Calculated properties

1. BiIn₂S₄ (space group Imma): r2SCAN+rVV10 ρ × λ (worst axis) 40.4 ×10⁻¹⁶ Ω m²
2. Zr3NiPd3As4 (space group Pm): DFT-r2SCAN ρ × λ (worst axis) 163 ×10⁻¹⁶ Ω m²